Crystal  Space group  Functional  Cell volume per atom [Å3/atom]
ScIr₃B₂  P6/mmm, no. 191  PET-OMat-S (machine-learned potential)  13.1
strontium trisulfide (SrS₃)  Aea2, no. 41  PBEsol  24.0